hexagonal CuPdBa2Sb2 in P-6m2, #187 by r2SCAN+rVV10 -> density of states at the Fermi level 0.24 per eV per atom